DFT results

Crystal  Theory  Valence band step from K2Pt to Ca2Si [eV]  Conduction band step from K2Pt to Ca2Si [eV]
orthorhombic Ca2Si (001) deposited on cubic K2Pt (111)  r2SCAN+rVV10 with HSE06 band edges  1.63  0.48